Calculated properties

HSE06 on r2SCAN geometries run on a-InGaZnO4 at a low density of 5.24 g/cm³, In atom (bonded to 5 O; 3.85 Å from the defect) at an O vacancy holding one H (charge +1; as H on metal; the missing O was bonded to 1 Ga and 2 Zn; nearest metals Ga at 1.6 Å, Zn at 2.0 Å, Zn at 2.1 Å, Zn at 3.4 Å and Ga at 3.6 Å) (remark: such values missed their lab check, which had only other elements; a learned potential made the glass) finished: ¹¹⁵In nuclear quadrupole coupling constant (C_Q) = 213 MHz